[PBE] GaAlIn3P5 (space group Cm, No. 8): crystal density = 4.117 g/cc, ⟨dNN⟩ = 2.452 Å, lattice parameter a = 21.26 Å, b = 4.077 Å, c-axis length = 5.763 Å, interaxial angle β in the conventional cell = 105.7 °
[PBE] BiPdRb2As (space group Amm2, No. 38): crystal density = 5.188 g/cc, ⟨dNN⟩ = 2.977 Å, lattice parameter a = 6.580 Å, b = 7.216 Å, c-axis length = 15.13 Å, average nearest-neighbor distance around Rb (CN = 2) = 3.570 Å
[LDA] Si9Ge3N16 (space group P1, No. 1): crystal density = 3.832 g/cc, ⟨dNN⟩ = 1.731 Å, lattice parameter a = 5.664 Å, b = 7.824 Å, c-axis length = 7.837 Å, average nearest-neighbor distance around Ge (CN = 4) = 1.822 Å
[PBEsol] Sn3SiGe2N8 (space group Pm, No. 6): crystal density = 5.489 g/cc, ⟨dNN⟩ = 1.866 Å, lattice parameter a = 8.235 Å, b = 3.209 Å, c-axis length = 8.305 Å, interaxial angle β in the conventional cell = 117.8 °